Compound	Space group	System	Theory	Remark	Result
AuCaPSr	Cm, #8	-	PET-OMat-S (machine-learned potential)	-	volume per atom 30 A^3/atom
IrPt$_7$	Fm$\bar{3}$m, #225	neutral platinum vacancy defect (v$_{Pt}$) (next to 12 Pt), 32 atoms per supercell	HSE06	-	N(E) within ~0.4 eV of E$_F$ 1.089 states/eV per atom
CNTa$_2$	P$\bar{6}$m2, #187	neutral boron in an interstitial position (B$_{i}$), 32 atoms per supercell	r2SCAN	-	N(E) within ~0.4 eV of E$_F$ 0.375 states/eV per atom
LiPdScSn (110) surface	F$\bar{4}$3m, #216	d$_{slab}$ = 4.6 Å	PBEsol	-	surface formation energy 1.3 J/m²
GeSiSn$_2$	Pm, #6	aluminum-on-tin substitution (Al$_{Sn}$) (site 4 of 6), 1 of 12 replaced	PBEsol	-	N(E) within ~0.4 eV of E$_F$ 0.145 states/eV per atom
Br$_3$CsNi	P6$_3$/mmc, #194	neutral hydrogen in an interstitial position (H$_{i}$), 30 atoms per supercell	LDA	-	calculated maximum bandgap in the neighbourhood of the Fermi energy 0.566 eV; calculated ε(lowest unoccupied) − ε(highest occupied) 0.566 eV
cubic pyrochlore Ca$_2$O$_7$Ta$_2$	-	gold-on-calcium substitution (Au$_{Ca}$), 1 of 8 replaced	HSE06	-	calculated maximum bandgap in the neighbourhood of the Fermi energy 1.769 eV; calculated ε(lowest unoccupied) − ε(highest occupied) 1.629 eV; total spin moment per cell 1 μB; largest local magnetic moment (spin contribution) 0.623 μB
BaFe$_2$O$_6$Sr$_2$	I4/mmm, #139	-	PET-OMat-S (machine-learned potential)	not the ground state; without LO-TO splitting	highest-frequency Γ mode without LO–TO splitting 638 1/cm
Y3Rh4In7	P-1	neutral In interstitial, 28-atom cell, from the pure elements	vdW-DF-cx	doubtful: it includes the strain energy of another functional's geometry	E$_{form}$ 0.8 eV
F$_2$FeO$_2$Sb	C2/c, #15	titanium-on-antimony substitution (Ti$_{Sb}$), 1 of 6 replaced	r2SCAN	doubtful	total spin moment per cell 0.066 μB; largest local magnetic moment (spin contribution) 4.079 μB
Al$_6$La$_2$Zn$_3$	P31m, #157	lutetium-on-lanthanum substitution (Lu$_{La}$), 1 of 6 replaced	rev-vdW-DF2	doubtful: it includes the strain energy of another functional's geometry	energy of substitution 0.8 eV
CoFe$_6$MnNi$_6$Pt$_2$	Cm, #8	-	HISS	doubtful: it includes the strain energy of another functional's geometry	ΔE$_{mix}$ vs. Cm MnFe$_3$PtNi$_3$ and Cm CoFe$_3$PtNi$_3$ -11.01 meV/atom
Cd2GeSe4	I-42m	(101) surface, 5.2 Å film	r2SCAN+rVV10	doubtful: it includes the strain energy of another functional's geometry	surface formation energy 0.3 J/m²
BaPPd	P$\bar{6}$m2, #187	neutral barium self-interstitial (Ba$_{i}$), 24 atoms per supercell	r2SCAN	doubtful	N(E) within ~0.4 eV of E$_F$ 0.265 states/eV per atom
InGa5As6	P-4m2	Si substituting for Ga (site 3 of 3), 1 in 20	PBEsol	-	calculated ε(lowest unoccupied) − ε(highest occupied) 0.000 eV
Ga2MnWO8	Cmmm	(010) surface, 10.0 Å film	r2SCAN	-	calculated E$_{gap}$ 1.0 eV
I$_5$K$_3$Na$_2$ (010) surface	Immm, #71	d$_{slab}$ = 10.3 Å	HSE12s	-	calculated E$_{gap}$ 4.8 eV
In$_4$Pd$_5$Pt$_4$	P$\bar{1}$, #2	neutral palladium antisite on the platinum site (Pd$_{Pt}$) (site 1 of 2), 26-atom supercell, elemental reference states	PBEsol	-	E$_{form}$ -0.2 eV
MgLaNi2As2	P-3m1	(11-20) surface, 8.2 Å film	HSE06	doubtful: it includes the strain energy of another functional's geometry	surface formation energy 1.1 J/m²
Sn4Si4C3Ge5	P1	-	PBEsol	-	N(E) within ~0.4 eV of E$_F$ 0.117 states/eV per atom
Co$_3$NiPt$_3$ (11$\bar{2}$0) surface	R3m, #160	d$_{slab}$ = 6.6 Å	GAM	-	N(E) within ~0.2 eV of E$_F$ 1.232 states/eV per atom; spin polarisation in the vicinity of the Fermi level -68.06 %; largest local magnetic moment (spin contribution) 2.123 μB
Ag6AsPSe8	Pm	-	HSE03	doubtful: it includes the strain energy of another functional's geometry	ΔE$_{mix}$ vs. Pmn21 Ag$_3$PSe$_4$ and Pmn21 Ag$_3$AsSe$_4$ 0.506 meV/atom
AsKRb$_2$	P6$_3$/mmc, #194	silicon-on-arsenic substitution (Si$_{As}$), 1 of 8 replaced	r2SCAN+SOC	-	energy of substitution 3.0 eV
NiRuSc$_2$	Fm$\bar{3}$m, #225	neutral nickel antisite on the ruthenium site (Ni$_{Ru}$), 32 atoms per supercell	r2SCAN	-	N(E) within ~0.4 eV of E$_F$ 0.479 states/eV per atom
CaCoNiSi$_2$	I$\bar{4}$m2, #119	neutral calcium vacancy defect (v$_{Ca}$), 25 atoms per supercell	OFR2	-	N(E) within ~0.4 eV of E$_F$ 0.645 states/eV per atom
Ir$_3$Ru (110) surface	P4/mmm, #123	d$_{slab}$ = 9.5 Å	HSE06	-	calculated E$_{gap}$ 0.0 eV
Ca2Y4AlGaO2	I4/mmm	-	mBEEF	-	volume per atom 21 A^3/atom
Br$_5$CsRb$_4$ (110) surface	I4/mmm, #139	d$_{slab}$ = 13.9 Å	HISS+SOC	-	electron affinity (EA) 1.2 eV
α-cristobalite O$_2$Si	P4$_1$2$_1$2, #92	iridium-on-silicon substitution (Ir$_{Si}$), 1 of 8 replaced	HLE17	-	total spin moment per cell 3 μB; largest local magnetic moment (spin contribution) 1.797 μB
AlMnPd$_6$	P4/mmm, #123	-	PBEsol	-	N(E) within ~0.4 eV of E$_F$ 0.806 states/eV per atom; spin polarisation in the vicinity of the Fermi level 9.70 %; largest local magnetic moment (spin contribution) 3.795 μB
CaMgO$_6$Sn$_2$	R3, #146	-	LDA	doubtful: it includes the strain energy of another functional's geometry	enthalpy of formation -2.5 eV atom⁻¹
IrNbNi$_4$	F$\bar{4}$3m, #216	neutral iridium antisite on the niobium site (Ir$_{Nb}$), 24-atom supercell, elemental reference states	rVV10	doubtful: it includes the strain energy of another functional's geometry	E$_{form}$ 2.1 eV